| Formula | Space group | Case | Functional | Remark | Mean distance from N to 2 O neighbours (for the defect's N) [Å] |
|---|---|---|---|---|---|
| baddeleyite (zirconia) | - | nearest-neighbor N_O–Ga_Zr pair, C1-symmetric defect at the 3-fold O site, q = +4 | PBEsol at r2SCAN's lattice | the structure may be metastable in r2SCAN | 1.249 |
| hafnium oxide (HfO2) | Pca2_1 | nearest-neighbor Sc_Hf–N_O pair, C1-symmetric defect at the 3-fold O site, q = +2 | RPBE at r2SCAN's lattice | - | 1.475 |